DFT results

We ran a collision-limit estimate on PBE0-D3(BJ) on the gas-phase reaction Rh(tfac)3 → Rh(tfac)2 + tfac (tfac: trifluoroacetylacetonato) (remark: not checked against measurements) and found that its upper bound on log10(k∞/s⁻¹) at 400 °C is -0.2. When the gas-phase reaction [In(CF3)3]2 → 2 In(CF3)3 is calculated with a collision-limit estimate on PBE0-D3(BJ) (remark: not checked against measurements; at the collision or kT/h limit), the upper bound on log10(k∞/s⁻¹) at 300 °C is 13.1.